At the LDA level, tetragonal RhPdZnGa(110) surface (P4mm) (film thickness 6.4 Å) shows a work function Φ of 5.0 eV.
According to vdW-DF-cx, a (010) slab of ScBiS2 (t_film ≈ 7 Å, surface ∥ parent {11-20}_hex, Y replacing the outermost Sc) (remark: doubtful) has a work function Φ of 3.3 eV.
According to HSE06, tetragonal trinickel boride(100) surface (I-4) (film thickness 8.3 Å) has a work function Φ of 4.8 eV.
According to PBEsol, a (010) slab of Au4AgSn (around 13 Å in thickness, indices relative to the ordered structure's axes, outermost Au exchanged for Co) has a work function Φ of 4.6 eV.
According to HSE12s, the (100) surface of MnAg3S4 (I-42m) (14.0 Å film) (remark: doubtful: this k-mesh is coarse for a metal) has a work function Φ of 6.2 eV.
At the r2SCAN-L level, the (100) surface of Nb3MoRu2 (Cmmm) (8.9 Å film) shows a work function Φ of 4.4 eV.
According to HSE06, tetragonal Ag4Si(001) surface (P-421c) (film thickness 8.6 Å) has a work function Φ of 4.2 eV.
According to r²SCAN, tetragonal CaFe2Si2(101) surface (I4/mmm) (film thickness 3.6 Å) has a work function Φ of 4.9 eV.
According to PBEsol, the (001) surface of Ti2VCN2 (I4/mmm) (12.7 Å film) has a work function Φ of 3.1 eV.
At the HSE06 level, rhombohedral niobium gallium carbide(11-20) surface (R-3m) (film thickness 4.7 Å) shows a work function Φ of 3.6 eV.
At the LDA level, trigonal IrPt2(10-10) surface (P-3m1) (film thickness 16.7 Å) shows a work function Φ of 5.8 eV.
According to HSE06, monoclinic Ta5Co(100) surface (C2/m) (film thickness 19.2 Å) has a work function Φ of 4.0 eV.
According to optPBE-vdW, tetragonal Sr5AgZn4(101) surface (P4/mmm) (film thickness 3.7 Å) has a work function Φ of 3.1 eV.
According to HSE06, the (11-20) surface of Sc4GaGeC2 (P-6m2) (4.9 Å film) (remark: doubtful) has a work function Φ of 3.2 eV.
According to LDA, trigonal Ag2Al7(11-20) surface (P-31m) (film thickness 10.2 Å) has a work function Φ of 4.3 eV.
According to PBEsol, a (100) slab of MoFePtNi (~7 Å thick, outermost Fe replaced by Mn) has a work function Φ of 4.6 eV.
At the PBEsol level, tetragonal Co8Sn(101) surface (I4/mmm) (film thickness 9.7 Å) shows a work function Φ of 4.4 eV.
According to HSE06, a (001) slab of Ge3Te4 (ca. 12 Å thick) has a work function Φ of 4.9 eV.
According to PBEsol, the (100) surface of Pt4Sn (I4/m) (9.4 Å film) has a work function Φ of 5.1 eV.
At the r²SCAN level, rhombohedral Zr2Mo2C3(11-20) surface (R3m) (film thickness 7.9 Å) shows a work function Φ of 3.3 eV.
At the vdW-DF-cx level, a freestanding sheet of monoclinic Hf2ZrTaSe8 (Pm) (1-layer) shows a work function Φ of 5.1 eV.
At the HSE06 level, monoclinic ordered Pt2Ge0.2Si0.8(110) surface (C2/m) (film thickness 10.7 Å) shows a work function Φ of 5.0 eV.
According to HSE06, a (001) slab of manganese dioxide (~10 Å thick, outermost O replaced by Se) has a work function Φ of 5.9 eV.
According to PBEsol, the (110) surface of ScVFe2 (P4/mmm) (10.3 Å film) has a work function Φ of 4.1 eV.
According to PBEsol, a (100) slab of TaWAu (ca. 8 Å thick) has a work function Φ of 4.4 eV.
According to HSE06, tetragonal Y2CoAg(110) surface (P4/mmm) (film thickness 9.5 Å) (remark: doubtful) has a work function Φ of 3.1 eV.
According to r²SCAN, tetragonal Ag3Cu2(101) surface (P4/mmm) (film thickness 11.1 Å) has a work function Φ of 4.2 eV.
According to PBEsol, a (10-10) slab of HfAgZn (around 13 Å in thickness, indices relative to the ordered structure's axes, outermost Ag exchanged for Au) has a work function Φ of 4.3 eV.
According to vdW-DF-C09, a (001) slab of Ru2Co3 (film thickness ~13 Å, {110}-oriented with respect to the parent cubic axes, Pd in place of the outermost Ru) has a work function Φ of 4.6 eV.
At the r²SCAN level, orthorhombic Sc2Pd2Ga(100) surface (Immm) (film thickness 4.3 Å) shows a work function Φ of 4.1 eV.
At the PBEsol level, the (100) surface of ThIrSi3 (I4mm) (4.2 Å film) shows a work function Φ of 4.5 eV.
According to r2SCAN+rVV10, hexagonal YFe6Si6(10-11) surface (P6/mmm) (film thickness 11.1 Å) has a work function Φ of 4.7 eV.